{"formula": "diffusion of the interstitial H along the coincidence interface of Al-terminated θ-CuAl2(001) with N-terminated WC-type TaN(0001)", "case": "3:15 surface unit cells, twist angle 15°, in-plane strain in TaN of 0.1% and -3.7%", "xc": "RPBE", "remark": "the same calculation in r2SCAN missed its lab check; an idealized interface", "segregation energy from the same defect in bulk CuAl2 (negative if bound) [eV]": -0.44}
{"formula": "diffusion of the Cu vacancy along the coincidence interface of Al-terminated θ-CuAl2(001) with Ti(0001)", "case": "matched at 3:15 surface cells, rotated by 15°, Ti strained by 0.1% and -3.6%", "xc": "RPBE", "remark": "the same calculation in r2SCAN missed its lab check; an idealized interface; metastable, as the host can rebuild around the defect; not relaxed in its magnetic state; the interface was relaxed in a higher electronic state", "segregation energy from the same defect in bulk CuAl2 (negative if bound) [eV]": -0.31}
{"formula": "diffusion of the pair of substitutional Ru and a vacancy on Cu sites along the (112)[1-10] symmetric tilt grain boundary in θ-CuAl2", "xc": "RPBE", "remark": "not checked against measurements", "segregation energy from the same defect in bulk CuAl2 (negative if bound) [eV]": -1.36}